| crystal | symmetry | case | theory | remark | result | lab value |
|---|---|---|---|---|---|---|
| Al2In4N3Sb3 | #156 | - | r²SCAN | without LO-TO splitting | ω_max(Γ) 685 cm^-1 | - |
| AuBa2 | #164 | +4.5% shear, axes [11-20] and [0001] | PBEsol | without LO-TO splitting | ω_max(Γ) 90 cm^-1 | - |
| Pb5S4Se | C2/m | - | LDA | - | bulk elastic modulus 64 GPa | - |
| NiCuMoTi3 | #139 | - | LDA | - | calculated band gap 0.00 eV | - |
| ZnSrO2 | #152 | in the unit cell of BaZnO2 | HSE06 | - | avg. NN distance rNN 2.127 angstrom; average Sr-site bond length (4 nearest neighbors) 2.575 angstrom | - |
| Ir3CoBa2As4 | #21 | - | PBEsol | doubtful: it relaxed to a cell whose proportions differ from the given one's by over 8% | E_form -0.65 eV atom⁻¹ | - |
| CaAuZn2Ge | I4mm | - | PBEsol | - | single-crystal elastic constant C33 136.6 GPa; single-crystal elastic constant C44 29.52 GPa; ν (Hill average) 0.334; polycrystalline longitudinal elastic wave velocity vl 3.916 km/s; transverse elastic wave velocity in the polycrystal 1.954 km/s; Debye temperature (elastic) 245.1 K | - |
| Al4W3Nb | #6 | - | PBEsol | - | Debye temperature (elastic) 236.8 K | - |
| Cu2TlCsBr3Cl | #1 | under biaxial strain of -1.2% in the (001) plane | r²SCAN | - | longest Cl–X distance (X = first-shell neighbor) 2.125 angstrom | - |
| Pt2Ti2GeSi | #160 | under biaxial strain of -1% in the (0001) plane | r²SCAN | - | energy difference ΔE with respect to the unstrained lattice 3.559 meV per atom; average of the two in-plane principal stresses (tension taken as positive) -3.356 GPa | - |
| W5Ti3 | P-4m2 | - | r²SCAN | - | average volume per atom 16.1 Å3/atom | - |
| Hg4MgSeTe4 | #44 | - | PET-OMAD-S (machine-learned potential) | - | bulk elastic modulus 41 GPa | - |
| HfSi | #63 | - | PBEsol | - | transverse elastic wave velocity in the polycrystal 3.091 km/s; Debye temperature (elastic) 400.0 K | - |
| Y2AlInBr8 | P-1 | - | rVV10 | - | frequency of the lowest Γ-point optical mode (negative values denote imaginary frequencies) 11.82 cm^-1 | - |
| Ni6Pt2PdMn3 | #12 | - | r²SCAN | - | N(E) within ~0.4 eV of EF 0.636 states/eV per atom; spin polarisation near the Fermi level -29.46 %; highest Γ-point phonon frequency of the simulation cell 276.1 cm^-1; largest local spin magnetic moment μ_spin 3.842 μ_B; mixing energy relative to MnPtNi2 and MnPdNi2 in the P4/mmm structure -1.798 meV per atom | - |
| NiAs-type MgS | - | - | r2SCAN+D4 | - | static relative permittivity 12.7 | MgS (rock salt, Fm-3m): static permittivity 11 |